DFT results

Compound & Symmetry & Method & Excess of the smallest direct bandgap over the fundamental bandgap at the DD-r2SCANH level [eV] \\
\hline
MgHgZn2S4 & I-42m & DD-r2SCANH with spin-orbit coupling & 0.00 \\
monoclinic ZnMoO$_4$ & - & DD-r2SCANH with spin-orbit coupling & 0.02 \\
SrYSi4N7 & P63mc & DD-r2SCANH with spin-orbit coupling & 0.16 \\
Zn$_3$BeTe$_4$ & I-42m & DD-r2SCANH with spin-orbit coupling & 0.08 \\
YAlSe$_3$ & Pm & DD-r2SCANH with spin-orbit coupling & 0.03 \\
CaCuSF & P4/nmm & DD-r2SCANH with spin-orbit coupling & 0.00 \\
LaBN$_2$ & P-1 & DD-r2SCANH with spin-orbit coupling & 0.18 \\
NaBiO$_2$ & C2/c & DD-r2SCANH with spin-orbit coupling & 0.00 \\